## Bi4Sb2Se3 (P-3m1), on the lattice of Bi4As2Se3
DFT (LDA) results
remark: without LO-TO splitting
highest phonon wavenumber at q = 0 (without LO–TO splitting): 171 1/cm